DFT results

## LaLuSc2O6 (lanthanum lutetium scandium oxide) [Pmc21]
DFT-r2SCAN results
heat of formation: -3.81 eV atom⁻¹

## FeNiP [P21/m]
DFT-r2SCAN results
heat of formation: -0.42 eV atom⁻¹

## UHfTc2 intermetallic [Fm-3m]
DFT-PBE results
heat of formation: -0.18 eV atom⁻¹

## Fe3Al2B3O12 [Ia-3d]
r²SCAN+U results
heat of formation: -2.40 eV atom⁻¹

## MnOsSi2 [Fm-3m]
DFT-r2SCAN results
heat of formation: -0.23 eV atom⁻¹

## Na2Pd3Se4 [Fmmm]
DFT-r2SCAN results
heat of formation: -0.61 eV atom⁻¹

## YFeC (yttrium iron carbide) [P42/mmc]
DFT-r2SCAN results
heat of formation: -0.28 eV atom⁻¹

## Ba2BiNpO6 (barium bismuth neptunium oxide) [C2/m]
DFT-r2SCAN results
heat of formation: -2.79 eV atom⁻¹

## Gd2Fe2Ru3Ga9 intermetallic [I4/mmm]
DFT-r2SCAN results
heat of formation: -0.42 eV atom⁻¹

## K5V12O6F17 [P4/mmm]
r²SCAN+U results
heat of formation: -2.74 eV atom⁻¹

## LiCa2Ga [Fm-3m]
DFT-PBE results
heat of formation: -0.28 eV atom⁻¹

## La2SnTe3 (lanthanum tin telluride) [P-4m2]
r²SCAN+rVV10 results
heat of formation: -1.53 eV atom⁻¹

## CaPbLu2O5 [Cmcm]
DFT-PBEsol results
heat of formation: -2.86 eV atom⁻¹

## Ta2RuRhSb2 (tantalum ruthenium rhodium antimonide) [I-42d]
DFT-PBE results
heat of formation: -0.29 eV atom⁻¹

## LiOs7Pd2 intermetallic [P-6m2]
DFT-PBE results
heat of formation: -0.03 eV atom⁻¹

## Gd6S11 (gadolinium sulfide) [Pm]
DFT-PBE results
heat of formation: -1.83 eV atom⁻¹